With r2SCAN+rVV10, we obtain for a free-standing (111) film of 5 cation layers cut from cubic (fluorite, Fm-3m) CeO2 (with 3 × (O replaced by NH) on each face per 51 Å² cell) (remark: not checked against measurements) an effective CN in cation plane 1, numbered from the surface inward and averaged over both faces of 7.0, an effective CN in cation plane 2, numbered from the surface inward and averaged over both faces of 8.0 and an effective CN in cation plane 3, numbered from the surface inward and averaged over both faces of 8.0. With r2SCAN+rVV10, we obtain for a free-standing (01-11) film of 6 cation layers cut from hexagonal (P-3m1) La2O3 (indexed on a 3.9 × 3.9 × 6.1 Å cell, 2×1 cell, with 2 × (O added as a peroxide) on each face per 55 Å² cell) (remark: not checked against measurements) an effective CN in cation plane 1, numbered from the surface inward and averaged over both faces of 5.6, an effective CN in cation plane 2, numbered from the surface inward and averaged over both faces of 6.1 and an effective CN in cation plane 3, numbered from the surface inward and averaged over both faces of 6.0. Calculations on a free-standing (100) film of 8 cation layers cut from tetragonal (P42/nmc) Hf0.5Zr0.5O2 (indexed on a 3.6 × 3.6 × 5.2 Å cell, Hf and Zr in alternate planes, with 3 HF taken up on each face per 37 Å² cell) with r2SCAN+rVV10 (remark: not checked against measurements; it may have no barrier to the lower form; sensitive to the arrangement of H; only metastable) yield an effective coordination number in cation layer 1, counted from the surface with the higher vacuum level of 5.8, an effective coordination number in cation layer 2, counted from the surface with the higher vacuum level of 7.0, an effective coordination number in cation layer 3, counted from the surface with the higher vacuum level of 6.9, an effective coordination number in cation layer 4, counted from the surface with the higher vacuum level of 6.7, an effective coordination number in cation layer 5, counted from the surface with the higher vacuum level of 6.4 and an effective coordination number in cation layer 6, counted from the surface with the higher vacuum level of 6.5. Calculations on a free-standing (001) film of 2 cation layers cut from α-PbO2-type (Pbcn) SnO2 (indexed on a 4.7 × 5.7 × 5.2 Å cell, bare) with r2SCAN+rVV10 (remark: not checked against measurements; the film left that phase as it relaxed, and what it became depends on the search) yield an effective CN in cation plane 1, numbered from the surface inward and averaged over both faces of 4.8. With r2SCAN+rVV10, we obtain for a free-standing (10-10) film of 6 cation layers cut from wurtzite (P63mc) GaN (2×1 cell, bare) (remark: not checked against measurements) an effective CN in cation plane 1, numbered from the surface inward and averaged over both faces of 3.4, an effective CN in cation plane 2, numbered from the surface inward and averaged over both faces of 4.0 and an effective CN in cation plane 3, numbered from the surface inward and averaged over both faces of 4.0. With r2SCAN+rVV10, we obtain for a free-standing (211) film of 5 cation layers cut from antipolar orthorhombic (Pbca) ZrO2 (indexed on a 10.1 × 5.3 × 5.1 Å cell, with 4 × (O replaced by NH) on each face per 91 Å² cell) (remark: not checked against measurements) an effective CN in cation plane 1, numbered from the surface inward and averaged over both faces of 5.7, an effective CN in cation plane 2, numbered from the surface inward and averaged over both faces of 6.8 and an effective CN in cation plane 3, numbered from the surface inward and averaged over both faces of 6.8.